Simulation summary

Formula	Space group	Case	Theory	Remark	Result	experimental value
YRhBi2	C2/m	-	PET-OMat-S (machine-learned potential)	-	volume 25 Å³/atom	-
VTa3NbC5	R3m	neutral Va_Ta defect (site 2 of 3), 40-atom cell	HSE12s	-	density of states within about 0.4 eV of the Fermi level 0.259 states/eV per atom	-
SrPd2AsP3	Imm2	-	r2SCAN	doubtful: the cell and its end members may not have kept one structure	energy of mixing from SrPd2P4 and SrPd2As4 in the I4/mmm structure 17.46 meV/atom	-
AuAg3(010) surface	C2/m	4.3 Å film	LDA	-	density of states within about 0.2 eV of the Fermi level 0.283 states/eV per atom	-
Ti3Cu2O	P4_132	Ni_Cu defect, 1 in 8	r2SCAN+rVV10	doubtful: it includes the strain energy of another functional's geometry	substitution energy -0.4 eV	-
Pb3O4	Pbam	Bi_Pb defect (site 1 of 2), 1 in 12	rev-vdW-DF2	doubtful: the moment doesn't fit the electron count, so bands are partly filled on this k-mesh	theoretical widest gap near the Fermi level 0.237 eV; theoretical gap between filled and empty levels 0.000 eV	undoped Pb3O4 (red lead, P42/mbc): band gap = 2.14 eV
Rh6CrReAs8	Cm	-	HSE06	-	net moment 0.1 μB/atom	-
BaLa2RuO6	R-3	neutral H_i defect, 40-atom cell	PBEsol	-	theoretical gap between filled and empty levels 0.000 eV	-